Calculated properties

rVV10+U gives an antimony atom occupying a chromium lattice site (Sb_Cr) in WMo2Cr (No. 216) (on 1 of 8 sublattice sites) (remark: doubtful: the moment doesn't fit the electron count, so bands are partly filled on this k-mesh) a total spin moment m_s of the cell of 4.75 μB and a maximum spin magnetic moment on a single atom of 1.911 μB.
r2SCAN+D3(BJ) gives Cr substituting for Ag in AgNCO (Cmcm) (25% Cr) (remark: doubtful: the moment doesn't fit the electron count, so bands are partly filled on this k-mesh) a total spin moment m_s of the cell of 4.075 μB and a maximum spin magnetic moment on a single atom of 3.325 μB.
DFT-PBEsol predicts that Cl substituting for Mg in MgC2 (P42/mnm) (1 in 16) has a total spin moment m_s of the cell of 1 μB and a maximum spin magnetic moment on a single atom of 0.285 μB.
DFT-PBEsol predicts that a sulfur atom occupying a chlorine lattice site (S_Cl) (2-fold site) in a sheet of PuCl3 (on 1 of 24 sublattice sites) has a total spin moment m_s of the cell of 39 μB and a maximum spin magnetic moment on a single atom of 4.622 μB.
DFT-PBEsol gives a neutral iodine vacancy (V_I) (site 2 of 2) in Na2TlSbI6 (No. 146) (calculated in a cell of 30 atoms) a total spin moment m_s of the cell of 1 μB and a maximum spin magnetic moment on a single atom of 0.439 μB.
DFT-r2SCAN predicts that a tin atom occupying a silicon lattice site (Sn_Si) in Fe3Si (No. 225) (on 1 of 8 sublattice sites) (remark: doubtful) has a total spin moment m_s of the cell of 53.66 μB.
DFT-r2SCAN gives a cerium atom occupying an yttrium lattice site (Ce_Y) in M-YTaO4 (on 1 of 4 sublattice sites) a total spin moment m_s of the cell of 1 μB and a maximum spin magnetic moment on a single atom of 0.915 μB.
DFT-r2SCAN predicts that a neutral magnesium-on-palladium antisite (Mg_Pd) (site 3 of 4) in Mg2FePd9 (No. 123) (calculated in a cell of 48 atoms) (remark: doubtful) has a total spin moment m_s of the cell of 18.13 μB.
r2SCAN+rVV10 predicts that a phosphorus atom occupying an oxygen lattice site (P_O) (next to 1 Ni and 3 Ti) in NiTi2O5 (No. 63) (on 1 of 30 sublattice sites) has a total spin moment m_s of the cell of 11 μB and a maximum spin magnetic moment on a single atom of 1.653 μB.
DFT-PBEsol predicts that a magnesium atom occupying a lithium lattice site (Mg_Li) in LiBaOH (No. 129) (on 1 of 8 sublattice sites) (remark: doubtful) has a total spin moment m_s of the cell of 0.358 μB and a maximum spin magnetic moment on a single atom of 0.011 μB.
HISS gives Si substituting for P in a sheet of P2WO8 (1 in 6) a total spin moment m_s of the cell of 1 μB.
DFT-r2SCAN predicts that a neutral aluminum vacancy (V_Al) (next to 1 As and 3 Sb) in In4Al3As4Sb3 (No. 160) (calculated in a cell of 42 atoms) (remark: doubtful) has a total spin moment m_s of the cell of 0.134 μB and a maximum spin magnetic moment on a single atom of 0.196 μB.